PBE0 predicts that In$_2$Ga$_2$P$_3$Sb in Amm2 (Pm atomic arrangement) (remark: doubtful: it includes the strain energy of another functional's geometry) has an energy relative to the Amm2 order of 3.131 meV/atom.